Ru(tmm)(CO)3 adsorbed on Al/Ru-terminated RuAl(110), tmm: trimethylenemethane / rev-vdW-DF2 (remark: a pose with a barely broken bond is lower; some starts fell apart, so it may be short-lived) / shortest Ru–Al bond length between adsorbate and surface 2.69 angstrom / shortest adsorbate-surface Ru-Ru bond length 2.76 angstrom / shortest C–Ru bond length between adsorbate and surface 2.14 angstrom / shortest C–Al bond length between adsorbate and surface 2.26 angstrom / shortest O–Ru bond length between adsorbate and surface 2.19 angstrom / max. Ru-C bond length (adsorbate) 2.25 angstrom